Computed values

| Compound | Functional | Volume per atom [Å^3/atom] |
|---|---|---|
| CdCl2-type Cl2Mn | r²SCAN+D4 | 22.8 |